Simulation summary

DFT-r2SCAN gives monoclinic FeRuP<sub>4</sub> [P2/m] a net magnetic moment μ of 0.00 μB/atom.

r2SCAN+U predicts that tetragonal Ce<sub>2</sub>Mo<sub>3</sub>O<sub>10</sub> [I4/mmm] has a net magnetic moment μ of 0.00 μB/atom.

DFT-r2SCAN gives tetragonal UIr<sub>2</sub>Si<sub>2</sub> [P4/nmm] a net magnetic moment μ of 0.00 μB/atom.

DFT-r2SCAN predicts that KMnCrSe2 [I-4m2] has a net magnetic moment μ of 0.00 μB/atom.

DFT-PBE predicts that face-centered cubic I has a net magnetic moment μ of 0.00 μB/atom.

DFT-r2SCAN gives orthorhombic Hf<sub>3</sub>P<sub>2</sub> [Pnma] a net magnetic moment μ of 0.00 μB/atom.

DFT-PBE predicts that tetragonal Sr<sub>4</sub>Hf<sub>3</sub>O<sub>10</sub> [I4/mmm] has a net magnetic moment μ of 0.00 μB/atom.

r2SCAN+rVV10 predicts that NaPt2S3 [R-3m] has a net magnetic moment μ of 0.00 μB/atom.